| compound | symmetry | functional | remark | E − E(Pm order, 57% unlike pairs) [meV/atom] |
|---|---|---|---|---|
| monoclinic BaSrCuAsO | Cm | r²SCAN+D4 | doubtful: a label or description may not fit the structure that was computed | 4.342 |